Computed values

According to BLYP, a scandium-for-barium substitution (ScBa) in ordered Ba0.5Ca0.5O (Pnma, No. 62) (1 in 8) (remark: doubtful: it includes the strain energy of another functional's geometry) has a ΔE_sub of 1.11 eV.
According to r2SCAN+SOC, an antimony-for-arsenic substitution (SbAs) in Pd2AsTe (P21/c, No. 14) (1 in 8) (remark: doubtful: it includes the strain energy of another functional's geometry) has a ΔE_sub of -0.15 eV.
At the r2SCAN+D3(BJ)-ATM level, an aluminum-for-tin substitution (AlSn) (site 3 of 6) in Sn6Ge3Si5 (Cm, No. 8) (1 in 18) shows a ΔE_sub of -0.04 eV.
According to optPBE-vdW, a lead-for-strontium substitution (PbSr) in strontium tungstate (C2/c, No. 15) (1 in 4) (remark: doubtful: it includes the strain energy of another functional's geometry) has a ΔE_sub of 4.61 eV.